crystal; theory; remark; Ta-N bond length in the transition state (breaking bond) [Å]; Bader charge on the adsorbate in the transition state (net) [e]; ΔE_ZPE‡ for the forward reaction [eV]
the reaction Ta((CH3)3CN)(NH)* → Ta(NH)* + (CH3)3CN* on N-terminated ε-TaN(10-11); rev-vdW-DF2; the saddle has no imaginary mode on a rigid slab; 3.05; -0.26; -0.02